compound; case; method; remark; hafnium 4f7/2 core-electron binding energy shift (ΔCEBE) from the same level in the substrate [eV]
amorphous HfO2 with 6.7 F per nm²; "surface Hf atom (bonded to 3 O and 3 F, and to O of the adsorbate; 2.7 Å below the adsorbate-free surface's top heavy atom) beside intact adsorbed EtOH, coverage 0.84 per nm²"; HSE06 ΔSCF on r2SCAN+rVV10 geometries; "its lab check passed, but had no case like this; one small patch, and a learned potential made the glass; the surface is metastable, as it has a lower form; a bond of the surface opens; less sure for a transition metal in a compound"; 0.71